Computed values

CsRbMg2Br6 [No. 187] was studied in LDA, where its effective mass of electrons equals 0.28 mₑ.